Simulation summary

| Formula | Space group | System | Method | Remark | Result |
|---|---|---|---|---|---|
| otherwise H-terminated Si(001)-2×1 | - | band of the symmetric Si-Cl stretch of Cl bonded to Si (mixed with the symmetric Ge-Si stretch of Si bonded to two Cl and two Ge; one mode per cell) at the reacting site after the step SiCl2(g) → SiCl2* (at the two atoms of one dimer (bare Ge and bare Ge)), 2.4 nm² surface cell | r2SCAN+rVV10 | not checked against measurements; this method's intensities are noisy on Si and Ge, and weak ones by twofold or more; the product may have lower forms | infrared band strength per cell for out-of-plane polarisation 87 km/mol |
| P42/nmc tetragonal Hf0.5Zr0.5O2, Al on 12.5% of cation sites, compensating O vacancies on 3.12% of O sites | - | polar-phase (001) in-plane lattice, ε_∥ = -2%, this phase in its lowest-energy epitaxial orientation, single quasirandom Hf14Zr14Al4O62 supercell | PBEsol | not checked against measurements; the tetragonal cell is distorted, and is tetragonal only on average | direction-averaged optical permittivity 5.11 |
| freestanding anatase (I41/amd) TiO2 (100) slab with 8 cation layers | - | 2×1 slab model with a 72 Å² cross section, 2 H2O added to each of its two faces | r2SCAN+rVV10 | this method missed its lab check | E_surf (mean of both faces, relative to the crystal and free H2O at 0 K) 0.51 J/m²; total-energy change on adsorption per H2O added to the pristine slab (negative if stabilizing) -1.023 eV |
| hexagonal CaZnGe | #194 | DFT-r2SCAN optimised crystal structure | r2SCAN+SOC | - | specific Sharvin conductance, (0001) plane 0.0506 ×10¹⁵ S/m²; specific Sharvin conductance, (10-10) plane 0.0507 ×10¹⁵ S/m²; specific Sharvin conductance, (11-20) plane 0.0510 ×10¹⁵ S/m²; specific Sharvin conductance, (10-11) plane 0.0516 ×10¹⁵ S/m² |
| clean Cu2O(111) surface | - | ordered monolayer of the thiol C11H24OS (R-SH → RS* + H*, R = 11-hydroxyundecyl, H* on a surface anion), 3.23 molecules/nm², 1 per cell | rev-vdW-DF2 | this kind of calculation missed its lab check; a non-stoichiometric surface may be more stable; includes a rearrangement of the surface | ML thickness (top atom of uncoated substrate to top atom of film, leaving out H) 10.8 angstrom |
| clean molybdenum (110) surface | - | reaction Ru(EtCp)2 → C14H17Ru* + H* (by C-H scission; Ru(EtCp)2 = bis(ethylcyclopentadienyl)ruthenium) at a full inhibitor layer of butanethiol (bound by BuSH → C4H9S* + ½ H2; 5.9 per nm²), less one molecule per cell,, surface cell area 1.54 nm² | r2SCAN+rVV10 | not checked against measurements; an unconfirmed saddle; the inhibitors move aside, over an unknown barrier | E_TS relative to the separated reactants 1.15 eV; reaction barrier from the adsorbed state 1.84 eV; change in transition-state energy due to the inhibitor (inhibited − uninhibited, most favorable site on each) 4.24 eV |
| Pca2₁ Hf0.5Zr0.5O2 with 6.25% Y on cation sites, compensated by vacancies on 1.56% of O sites | - | (111) film under -1% biaxial strain, one quasirandom Hf15Zr15Y2O63 supercell, lowest of the unconstrained polarization-reversal paths found, 32 f.u. reversed | HSE06 on r2SCAN+rVV10 geometries | - | calculated energy band gap (at the transition state) 5.32 eV |
| amorphous SiO2 on amorphous InGaZnO4 | - | Zn atom (bonded to 3 O at 1.90 to 1.95 Å; 3.5 Å into the amorphous InGaZnO4 from the interface) in a stack | PBEsol ΔSCF on HSE06 geometries | atoms' shifts narrowly missed their lab check; one small model of the interface | core-level shift (CLS) of Zn 2p from its mean binding energy at interior sites of the amorphous InGaZnO4 0.20 eV; Zn 2p binding-energy shift in the initial-state approximation, referenced to the mean line inside the amorphous InGaZnO4 layer 0.34 eV; ΔBE(Zn 2p) from final-state screening (vs. a-InGaZnO4 interior average) -0.14 eV |
| low-density non-crystalline InGaZnO4 (mass density 4.75 g/cm³) | - | Zn atom (bonded to 4 O at 1.92 to 2.10 Å), quenched structure 1, no defects | r2SCAN with semicore states | such values missed their lab check; a learned potential made the glass | electric quadrupole interaction constant C_Q(⁶⁷Zn) 23.7 MHz |
| the bcc Mo(110) / CsCl-type ScAl(110) junction | - | listed from the bottom up, matched at 9:4 surface cells, strained by up to 0.4%, each crystal's close-packed rows turned from the last one's by 19° | RPBE | the same calculation in r2SCAN missed its lab check; an idealized interface | work of adhesion of ScAl on Mo 3.03 J/m² |
| [Cr(NH2OH)(H2O)5]³⁺ in aqueous solution | - | octahedral, quartet, ligand bound by 1 O on N, protonated at amine N; ligand, in any protonation state: hydroxylamine | ωB97M-V/SMD//B3LYP-D4 with no outer waters | - | E(HOMO) -11.084 eV; lowest virtual orbital energy ε_L (possibly a diffuse state) -0.303 eV; continuum solvation free energy ΔG_solv -1908.6 kJ mol⁻¹; total dipole moment (COM origin) 8.21 D |
| InMe2(OiPr) adsorbed on hydroxylated α-Al2O3(0001), with 15.3 bridging OH per nm² | - | molecularly adsorbed at 0.73 per nm² | HSE06-D3//r2SCAN+rVV10 | not checked against measurements; counts from the monomer, though the vapour can be largely dimers | energy of adsorption, negative when adsorption is favorable -2.15 eV |
| R3m-phase InGaZnO4 doped on the Zn site at Ge/(Ge + Zn) = 25 at.% (3.1×10²¹ Ge atoms/cm³) | - | crystalline, separate Ga and Zn layers, periodic dopants (q = 0), undoped r2SCAN cell, w/o SOC | LAK on r2SCAN geometries | not checked against measurements | E_F − E_C (rigid-band approximation, undoped host at the same electron concentration) 2.663 eV; Fermi-level DOS of the undoped crystal in the rigid-band approximation (RBA) at the same electron density n 5.5e+21 per eV per cm³ |
| F_i defect in amorphous Ga-Zn oxide, cation ratio Ga:Zn = 5:1 | - | site of a twofold-coordinated fluoride anion at charge -1, F–Ga distances of 1.98 and 2.06 Å, Fermi energy at the conduction band edge, with respect to ½F2 | HSE06 | a learned potential made the glass; not checked against measurements; one site in one model | E_form, charge state -1 -3.28 eV |
| an N vacancy near the interface of SiO2 on GaN(1-100) | - | 4.4 Å into the GaN from interface 2, at a site bonded to 4 Ga | r2SCAN | one site in one model; the same calculation in HSE06 missed its lab check | effective electron correlation energy, U_eff, of the defect in charge state +2 0.01 eV; effective electron correlation energy, U_eff, of the defect in charge state +1 2.49 eV; effective electron correlation energy, U_eff, of the defect in charge state 0 0.25 eV |
| the reaction SiClI3* → SiI3* + Cl* on Si-terminated C54-TiSi2(111) | - | - | harmonic transition-state theory on r2SCAN+rVV10//rev-vdW-DF2 | the same calculation in rev-vdW-DF2 missed its lab check on barriers; only an estimate, as no saddle converged | log10 k_fwd (s⁻¹) at 200 °C 7.3; log10 k_fwd (s⁻¹) at 300 °C 8.1; log10 k_fwd (s⁻¹) at 400 °C 8.8; base-10 logarithm of the per-site reverse rate constant in s⁻¹ at 300 °C and unit coverages 0.0; log10 of the reactive sticking probability at 300 °C -3.6 |
| non-crystalline In-Zn oxide of metal composition In:Zn = 1:3 | - | In atom (bonded to 6 O; 3.86 Å from the defect) at an O vacancy holding one H (charge +1; as H on metal; the missing O was bonded to 2 In and 2 Zn; nearest metals Zn at 1.8 Å, Zn at 2.3 Å, In at 2.5 Å, In at 2.6 Å and Zn at 2.8 Å) | HSE06 on r2SCAN geometries | such values missed their lab check, which had only other elements; a learned potential made the glass | QCC C_Q for In-115 85 MHz |
| free-standing (001) slab of monoclinic (P21/c) HfO2 with 6 cation layers | - | 2 O adsorbed as peroxide per 26 Å² cell on each surface | r2SCAN+rVV10 | not checked against measurements | average bond length of 3-fold coordinated surface O 2.05 angstrom; mean Bader charge of 3-coordinate oxygen at the surface -1.28 e; average bond length of 4-fold coordinated surface O 2.23 angstrom; mean Bader charge of 4-coordinate oxygen at the surface -1.36 e; mean bond length of peroxide O bound to 1 cation (at the surface) 2.01 Å; mean Bader charge of peroxide O bound to 1 cation (at the surface) -0.52 e |
| α-cristobalite SiO2(101) with 4.9 single Si-OH groups per nm² | - | reaction O-Hf(C5H5)(NMe2)2* + NH3 → O-Hf(C5H5)(NH2)(NMe2)* + HNMe2 (co-reactant's ligand exchange; following O-H* + HfCp(NMe2)3 → O-Hf(C5H5)(NMe2)2* + HNMe2; the grafted Hf is bonded to one O of the surface), 1.63 nm² supercell | transition-state theory on ωB97M-V//r2SCAN+rVV10 | r2SCAN+rVV10 missed its lab check on barriers; a higher saddle may lie on the way; a lower path may exist | log10(k/s⁻¹) from the adsorbed state at 300 °C 3.2; log10(k/s⁻¹) from the adsorbed state at 400 °C 4.5 |
| thermal ALD of Ru on Ru(0001) using RuCl4 and O2 | - | doses: 10 Pa for 2 s then 100 Pa for 10 s, with 5 s purges | a mean-field microkinetic model on rev-vdW-DF2 (worse than guessing on published processes) | this model missed its lab check; no growth of Ru, with solid RuO2 favoured; that may be false, as this functional puts deposition too far uphill; the outcome rests on a by-product's vapour pressure, which is very unsure | net growth per cycle (GPC) of Ru at 400 °C 0.00 atoms/nm² |
| cubic NiSi2 | #225 | freestanding 3.11 nm thick membrane with (111) surface orientation, made, 30 atomic layers thick, terminated on each side by Si 0.78 Å above the next Ni plane before relaxation, current in the [10-1] direction at 300 K | PBEsol on rescaled r2SCAN geometries | not checked against measurements | ballistic electrical conductance per unit width with a rigid -0.2 eV shift of the Fermi level 17.7 G₀/nm; ballistic electrical conductance per unit width with a rigid -0.1 eV shift of the Fermi level 18.9 G₀/nm; ballistic electrical conductance per unit width with a rigid +0.1 eV shift of the Fermi level 20.2 G₀/nm; ballistic electrical conductance per unit width with a rigid +0.2 eV shift of the Fermi level 22.5 G₀/nm |
| TaF + F⁻ channel of DEA to gaseous TaF2 | - | - | ωB97M-V//ωB97X-D3(BJ) | not checked against measurements; a ground state's spin is unsure | minimum energy thermochemically required for the reaction at 0 K 3.04 eV |
| γ-surface point at 50% of the 1/3[1-100] slip vector on (0001) in a disordered hcp Ti0.833Al0.167 alloy | - | no solute redistribution | PBEsol on r2SCAN geometries | not checked against measurements | GSF energy 291 mJ/m² |
| 2H-MoS2 | - | silicon at the molybdenum position | G₀W₀@r2SCAN + r2SCAN+rVV10 relaxation energies | not converged with the cell's size; not checked against measurements | double acceptor level (−/2−) above E_v 0.81 eV |